When a Ga atom (bonded to 5 O; to 4 O without the defect; 3.50 Å from the defect) at an O vacancy holding one H (charge -1; as H on metal; the missing O was bonded to 2 Ga and 1 Zn; nearest metals Ga at 1.4 Å, Ga at 1.8 Å, Zn at 2.8 Å, Ga at 3.2 Å and Ga at 3.3 Å) in amorphous Ga-Zn mixed oxide with a molar Ga-to-Zn ratio of 5:1 is calculated with DFT (r2SCAN) (remark: not checked against measurements; a learned potential made the glass; metals trap two of the electrons; without the cell's charged background, about 0.2 eV higher per unit of positive charge; with the core hole its sign may differ), the initial-state gallium 1s core-electron binding energy minus its mean value in the film without defects is -0.18 eV and the Ga 1s BE shift (initial state only, same atom, defective minus pristine) is 0.01 eV.

When a Ga atom (bonded to 4 O; 3.70 Å from the defect) at an O vacancy holding one H (charge -1; as H on metal; the missing O was bonded to 3 Ga; nearest metals Ga at 1.6 Å, Ga at 1.7 Å, Ga at 2.2 Å, Zn at 3.3 Å and Ga at 3.5 Å) in amorphous Ga-Zn oxide (Ga:Zn = 2:1) is calculated with DFT (r2SCAN) (remark: not checked against measurements; a learned potential made the glass; metals trap two of the electrons; without the cell's charged background, about 0.2 eV higher per unit of positive charge; with the core hole its sign may differ), the initial-state gallium 1s core-electron binding energy minus its mean value in the film without defects is 0.13 eV and the Ga 1s BE shift (initial state only, same atom, defective minus pristine) is -0.02 eV.

When a Ga atom (with a share of the trapped electrons; neighbours O at 1.85, 1.90 and 1.96 Å; nearest metal In at 2.70 Å; 1.51 Å from the defect) at an O vacancy (charge 0; the missing O was bonded to 1 In and 2 Ga; nearest metals Ga at 1.5 Å, In at 1.9 Å, Ga at 2.4 Å, In at 3.2 Å and Ga at 3.6 Å) in amorphous In-Ga oxide (In:Ga = 1:2) is calculated with DFT (r2SCAN) (remark: not checked against measurements; a learned potential made the glass; with the core hole its sign may differ), the initial-state gallium 1s core-electron binding energy minus its mean value in the film without defects is 0.17 eV and the Ga 1s BE shift (initial state only, same atom, defective minus pristine) is 0.27 eV.